DFT results

Formula  Space group  System  Method  Calculated energy gap between occupied and unoccupied states [eV]
GeSi13  P1, no. 1  neutral vacant Si site (Va_{Si}) (site 3 of 7), 42-atom supercell  DFT-HSE06  0.000